DFT results

Measurements on ZrO2 (monoclinic, P21/c) find a formation enthalpy of -1100.6 kJ/mol (298 K). With DFT (LDA), we obtain for cubic ZrO₂ (remark: doubtful: it includes the strain energy of another functional's geometry) an E_form of -3.81 eV/atom.

Calculations on Cd₃PbS₃Se (#123) with DFT (LDA) yield an E_form of -0.52 eV/atom.

Calculations on Pd₃Ni₃Ag₂AuIn₆ (#146) with DFT-HSE06 yield an E_form of -0.32 eV/atom.

With DFT-r2SCAN, we obtain for Fe₃Rh (#225) an E_form of -0.14 eV/atom.

When MgTiO3 (geikielite, rhombohedral, R-3) is measured, the formation enthalpy is -1573 kJ/mol (298 K). With TPSS, we obtain for MgTiO3 (Cmcm) (remark: doubtful: it includes the strain energy of another functional's geometry) an E_form of -2.92 eV/atom.

Calculations on Al₄BNP₄ (#160) with DFT-r2SCAN yield an E_form of -0.56 eV/atom.

With BEEF-vdW, we obtain for CCl3F3Ge (C2/m) (remark: doubtful: it includes the strain energy of another functional's geometry) an E_form of -1.30 eV/atom.

With DFT (LDA), we obtain for Ti₃FeTe₆ (#148) an E_form of -0.61 eV/atom.

Experimentally, ZrI2 (phase not stated) has a formation enthalpy of -62 kcal/mol (298 K). With rev-vdW-DF2, we obtain for ZrI₂ (#164) an E_form of -1.10 eV/atom.

Calculations on InAlB₂As₄ (#121) with DFT-PBEsol yield an E_form of 0.10 eV/atom.

With MACE-MPA-0 (machine-learned potential), we obtain for Ca₅Al₄Sn (#123) an E_form of -0.28 eV/atom.

Calculations on HfTi₃CrC₅ (#160) with DFT-r2SCAN yield an E_form of -0.76 eV/atom.